{"formula": "Au3Cu3Sn5Bi", "sg": "P3m1", "xc": "r²SCAN", "a [angstrom]": 4.298, "lattice parameter c [angstrom]": 15.96, "density [g/cc]": 10.30, "mean nearest-neighbour (NN) spacing [angstrom]": 2.696, "shortest Bi–neighbor distance in the first coordination shell [angstrom]": 2.797, "maximum distance from Bi to its first-shell neighbors [angstrom]": 2.798}
{"formula": "NiAg2In", "sg": "P3m1", "xc": "GGA-PBEsol", "lowest zone-center optical phonon frequency (negative if imaginary) [1/cm]": 63.00}
{"formula": "BeCd2ZnSe4", "sg": "Pm", "case": "+1.5% biaxial strain in the (100) plane", "xc": "PBE+D3", "calculated lowest direct bandgap [eV]": 0.960}
{"formula": "MgCdZnO3", "sg": "P3m1", "xc": "GGA-PBEsol", "remark": "without LO-TO splitting", "top zone-centre optical mode [1/cm]": 608}
{"formula": "SiCO4", "sg": "Cmmm", "xc": "GW (G0W0@PBE)", "calculated lowest direct bandgap [eV]": 3.798}
{"formula": "LiBiHfTiO6", "sg": "F-43m", "case": "at 3 GPa", "xc": "LDA", "calculated band-gap energy [eV]": 1.28}
{"formula": "InGa2P3", "sg": "P63mc", "xc": "LDA", "average volume per atom [A^3/atom]": 21.4}
{"formula": "WMoO6", "sg": "P4mm", "xc": "r²SCAN", "a [angstrom]": 5.296, "lattice parameter c [angstrom]": 4.013, "density [g/cc]": 5.545, "mean nearest-neighbour (NN) spacing [angstrom]": 1.811}
{"formula": "tetragonal palladium difluoride", "xc": "GGA-PBEsol", "density of states within about 0.2 eV of the Fermi energy [states/eV per atom]": 0.764}
{"formula": "metallic silver", "sg": "P6/mmm", "xc": "GGA-PBE", "lowest zone-center optical phonon frequency (negative if imaginary) [1/cm]": -50.84}
{"formula": "Lu2Ni12P7", "sg": "P-6", "xc": "r²SCAN", "density of states within about 0.4 eV of the Fermi energy [states/eV per atom]": 0.480}
{"formula": "PbZnS2", "sg": "P3m1", "xc": "optB86b-vdW", "average volume per atom [A^3/atom]": 26.0}